Computed values

Formula & Case & Method & Remark & Isotropic value of the ⁶⁷Zn hyperfine A tensor [MHz] & ⁶⁷Zn HFC tensor principal value of least magnitude [MHz] & Principal ⁶⁷Zn hyperfine coupling constant of intermediate magnitude [MHz] & Largest-magnitude ⁶⁷Zn A-tensor principal component [MHz] \\
\hline
amorphous Ga-Zn-O with Ga:Zn = 1:2 & Zn atom (neighbours O at 1.94, 1.96 and 1.97 Å; nearest metal Zn at 2.67 Å; 1.73 Å from the defect) at an O vacancy (charge +1; the missing O was bonded to 4 Zn; nearest metals Zn at 1.7 Å, Zn at 1.7 Å, Zn at 2.2 Å, Zn at 3.2 Å and Zn at 3.3 Å) & r²SCAN & not checked against measurements; a learned potential made the glass; the structure isn't a minimum in HSE06; the isotropic part lacks core polarization; this form is never the stable one in HSE06 & 242 & 229 & 233 & 265 \\
amorphous In-Zn-O with In:Zn = 1:5 & Zn atom (neighbours O at 1.97, 2.02, 2.03 and 2.10 Å; H at 1.67 Å; nearest metal Zn at 2.73 Å; 1.67 Å from the defect) at interstitial H (charge 0; as H on metal; nearest metals Zn at 1.7 Å, Zn at 1.7 Å, Zn at 2.5 Å, Zn at 2.9 Å and Zn at 3.0 Å) & r²SCAN & a learned potential made the glass; the structure isn't a minimum in HSE06; the isotropic part lacks core polarization; this form is never the stable one in HSE06 & -34.5 & -20.4 & -30.0 & -53.2 \\
amorphous InGaZnO4 of low density (5.24 g/cm³) & Zn atom (neighbours O at 1.97, 1.99, 2.02 and 2.09 Å; nearest metal Ga at 2.92 Å; 3.9 Å from the defect) at an O vacancy (charge +1; the missing O was bonded to 1 In, 1 Ga and 1 Zn; nearest metals Ga at 1.6 Å, Zn at 2.4 Å, In at 3.3 Å, Zn at 3.3 Å and Zn at 3.4 Å) & HSE06 on r²SCAN geometries & not checked against measurements; a learned potential made the glass; the isotropic part lacks core polarization; this form is never the stable one in HSE06 & 15.5 & 14.9 & 15.4 & 16.0 \\
amorphous In-Zn oxide (In:Zn = 1:3) & Zn atom (neighbours O at 1.90, 1.95 and 2.03 Å; nearest metal Zn at 2.66 Å; 2.04 Å from the defect) at an O vacancy (charge +1; the missing O was bonded to 1 In and 3 Zn; nearest metals Zn at 2.0 Å, Zn at 2.2 Å, In at 2.4 Å, Zn at 2.8 Å and Zn at 3.4 Å) & HSE06 on r²SCAN geometries & not checked against measurements; a learned potential made the glass; it may ionize in a larger cell; the isotropic part lacks core polarization; this form is never the stable one in HSE06 & 116 & 107 & 116 & 125 \\
amorphous In-Ga-Zn-O (In:Ga:Zn = 5:1:6) & Zn atom (neighbours O at 1.87, 1.88 and 1.92 Å; nearest metal Zn at 3.03 Å; 2.02 Å from the defect) at an O vacancy (charge +1; the missing O was bonded to 1 In, 1 Ga and 2 Zn; nearest metals Ga at 1.7 Å, Zn at 1.8 Å, Zn at 2.0 Å, In at 2.6 Å and Zn at 3.3 Å) & r²SCAN & not checked against measurements; a learned potential made the glass; the isotropic part lacks core polarization; this form is never the stable one in HSE06 & 10.7 & 6.4 & 7.6 & 18.2 \\
amorphous Ga-Zn oxide (Ga:Zn = 1:1) & Zn atom (neighbours O at 1.91, 1.92, 2.01 and 2.02 Å; nearest metal Ga at 2.94 Å; 3.72 Å from the defect) at an O vacancy holding one H (charge 0; as H on metal; the missing O was bonded to 2 Ga and 2 Zn; nearest metals Ga at 1.8 Å, Ga at 1.8 Å, Zn at 2.3 Å, Zn at 2.3 Å and Zn at 3.5 Å) & r²SCAN & not checked against measurements; a learned potential made the glass; the isotropic part lacks core polarization; this form is never the stable one in HSE06 & 16.6 & 15.5 & 16.0 & 18.3 \\
amorphous In-Ga-Zn oxide (In:Ga:Zn = 1:3:2) & Zn atom (neighbours O at 1.90, 1.94 and 2.06 Å; H at 1.62 Å; nearest metal Ga at 2.99 Å; 1.62 Å from the defect) at interstitial H (charge 0; as H on metal; nearest metals Zn at 1.6 Å, In at 2.2 Å, Ga at 2.5 Å, Ga at 3.1 Å and Ga at 3.2 Å) & LAK on r²SCAN geometries & a learned potential made the glass; the structure isn't a minimum in HSE06; the isotropic part lacks core polarization; this form is never the stable one in HSE06 & 17.7 & 12.0 & 12.8 & 28.3 \\
amorphous In-Ga-Zn-O (In:Ga:Zn = 1:3:6) & Zn atom (neighbours O at 1.92, 1.93, 2.13 and 2.18 Å; nearest metal Zn at 2.86 Å; 2.14 Å from the defect) at an O vacancy (charge +1; the missing O was bonded to 1 Ga and 3 Zn; nearest metals Ga at 1.8 Å, Zn at 1.9 Å, Zn at 2.1 Å, Zn at 2.6 Å and Ga at 3.1 Å) & r²SCAN & not checked against measurements; a learned potential made the glass; the isotropic part lacks core polarization; this form is never the stable one in HSE06 & 35.3 & 33.3 & 33.6 & 39.1 \\
amorphous Ga-Zn-O with Ga:Zn = 2:1 & Zn atom (neighbours O at 1.90, 1.95 and 2.04 Å; H at 1.79 Å; nearest metal Zn at 2.80 Å; 1.79 Å from the defect) at interstitial H (charge 0; as H on metal; nearest metals Zn at 1.7 Å, Zn at 1.8 Å, Zn at 2.1 Å, Ga at 3.3 Å and Ga at 3.5 Å) & r²SCAN & a learned potential made the glass; the isotropic part lacks core polarization; this form is never the stable one in HSE06 & -21.7 & -11.3 & -26.4 & -27.5 \\
amorphous In-Ga-Zn-O (In:Ga:Zn = 1:1:2) & Zn atom (neighbours O at 1.88, 1.88, 2.00 and 2.30 Å; H at 1.72 Å; nearest metal In at 3.16 Å; 1.72 Å from the defect) at interstitial H (charge 0; as H on metal; nearest metals Zn at 1.7 Å, In at 1.8 Å, Zn at 2.7 Å, Ga at 3.3 Å and In at 3.4 Å) & r²SCAN & a learned potential made the glass; the structure isn't a minimum in HSE06; the isotropic part lacks core polarization; this form is never the stable one in HSE06 & -38.4 & -21.2 & -41.6 & -52.5 \\
amorphous Ga-Zn-O with Ga:Zn = 1:5 & Zn atom (neighbours O at 1.89, 1.93, 1.94 and 2.02 Å; nearest metal Ga at 2.95 Å; 3.18 Å from the defect) at an O vacancy (charge +1; the missing O was bonded to 2 Ga and 1 Zn; nearest metals Ga at 1.4 Å, Ga at 1.7 Å, Zn at 2.6 Å, Zn at 3.1 Å and Zn at 3.2 Å) & HSE06 on r²SCAN geometries & not checked against measurements; a learned potential made the glass; the structure isn't a minimum in HSE06; the isotropic part lacks core polarization; this form is never the stable one in HSE06 & -4.4 & -4.2 & -4.4 & -4.5 \\
amorphous In-Zn-O with In:Zn = 5:1 & Zn atom (neighbours O at 1.90, 2.00, 2.07 and 2.07 Å; nearest metal In at 2.87 Å; 2.81 Å from the defect) at interstitial H (charge 0; as H on metal; nearest metals Zn at 1.9 Å, Zn at 2.8 Å, Zn at 3.0 Å, In at 3.0 Å and In at 3.1 Å) & HSE06 on r²SCAN geometries & a learned potential made the glass; the isotropic part lacks core polarization; this form is never the stable one in HSE06 & -6.6 & -6.4 & -6.7 & -6.8 \\
amorphous In-Zn oxide (In:Zn = 1:2) & Zn atom (neighbours O at 1.94, 1.98, 2.00 and 2.05 Å; H at 1.77 Å; nearest metal Zn at 2.71 Å; 1.77 Å from the defect) at interstitial H (charge 0; as H on metal; nearest metals Zn at 1.8 Å, Zn at 1.8 Å, Zn at 1.9 Å, Zn at 2.8 Å and In at 3.2 Å) & LAK on r²SCAN geometries & a learned potential made the glass; the isotropic part lacks core polarization; this form is never the stable one in HSE06 & -28.6 & -12.9 & -30.5 & -42.4 \\